At the DFT (r2SCAN) level, IrIn2 (Fddd) shows a formation energy per atom of -0.25 eV atom⁻¹.

According to DFT (r2SCAN), Zr6AuAl (P4/mmm) has a formation energy per atom of -0.29 eV atom⁻¹.

At the DFT (r2SCAN) level, MgPd2 (C2/m) shows a formation energy per atom of -0.57 eV atom⁻¹.

At the r²SCAN+rVV10 level, H2SO5 (Pbca) shows a formation energy per atom of -0.95 eV atom⁻¹.

At the DFT (r2SCAN) level, HfSnAs2 (P-6m2) shows a formation energy per atom of -0.54 eV atom⁻¹.

According to DFT (r2SCAN), MgAg3Au2 (R32) has a formation energy per atom of -0.21 eV atom⁻¹.

According to r²SCAN+U, KNi3(CO3)4 (R32) has a formation energy per atom of -1.48 eV atom⁻¹.

At the DFT (r2SCAN) level, KCuPdO2 (Imma) shows a formation energy per atom of -0.89 eV atom⁻¹.

According to DFT (r2SCAN), Sr2NiRh2 (Cmce) has a formation energy per atom of -0.20 eV atom⁻¹.

According to DFT (r2SCAN), Na2PtCl2F4 (C2/m) has a formation energy per atom of -1.93 eV atom⁻¹.

According to DFT (r2SCAN), ScFeRh2Sb2 (Pmn21) has a formation energy per atom of -0.66 eV atom⁻¹.

According to DFT (r2SCAN), V4Au2CN (P-3m1) has a formation energy per atom of -0.59 eV atom⁻¹.

According to DFT (r2SCAN), CrPd2 (Immm) has a formation energy per atom of -0.16 eV atom⁻¹.

According to DFT (r2SCAN), Ce2ThS5 (Pnma) has a formation energy per atom of -2.40 eV atom⁻¹.

At the DFT (r2SCAN) level, Hf4C2BiAs (P-6m2) shows a formation energy per atom of -0.89 eV atom⁻¹.

According to r²SCAN+U+rVV10, SrAg2MnBr8 (P2/m) has a formation energy per atom of -1.01 eV atom⁻¹.

At the DFT (r2SCAN) level, Ba10N5ClF4 (R-3m) shows a formation energy per atom of -1.89 eV atom⁻¹.

According to r²SCAN+U, AgCu2SiF8 (P-1) has a formation energy per atom of -2.27 eV atom⁻¹.

According to DFT (r2SCAN), Co5Pd (C2/m) has a formation energy per atom of 0.05 eV atom⁻¹.

At the r²SCAN+U level, Na2BaPuCl8 (P2/m) shows a formation energy per atom of -2.22 eV atom⁻¹.

At the r²SCAN+rVV10 level, Ca3Pd2Sb4 (C2/m) shows a formation energy per atom of -0.87 eV atom⁻¹.

At the DFT (r2SCAN) level, MoPd2 (Immm) shows a formation energy per atom of -0.08 eV atom⁻¹.

At the DFT (r2SCAN) level, FrPbF3 (R3c) shows a formation energy per atom of -2.68 eV atom⁻¹.

According to r²SCAN+U, La3Ti3O8Se2 (P21/m) has a formation energy per atom of -3.31 eV atom⁻¹.

At the r²SCAN+U level, CoCrF6 (P-1) shows a formation energy per atom of -2.59 eV atom⁻¹.

At the r²SCAN+U level, Ba3NpO6 (C2/m) shows a formation energy per atom of -3.18 eV atom⁻¹. In the lab, Ba3NpO6 (phase not stated) shows a formation enthalpy of -3085.6 kJ/mol, or -3.198 eV/atom (single crystal, 298 K).

At the DFT (r2SCAN) level, VAu2Zn (P4/mmm) shows a formation energy per atom of -0.21 eV atom⁻¹.

At the DFT (r2SCAN) level, Sr3Mg2In3 (Cmcm) shows a formation energy per atom of -0.43 eV atom⁻¹.

At the DFT (r2SCAN) level, Fr2NaRuF6 (Fm-3m) shows a formation energy per atom of -2.60 eV atom⁻¹.

At the DFT (r2SCAN) level, BaZnTi2O6 (C2/c) shows a formation energy per atom of -2.97 eV atom⁻¹.

According to DFT (r2SCAN), Th3Am2O9 (I-4m2) has a formation energy per atom of -3.80 eV atom⁻¹.

At the r²SCAN+rVV10 level, Cs2Ce2TeS3 (P3m1) shows a formation energy per atom of -2.00 eV atom⁻¹.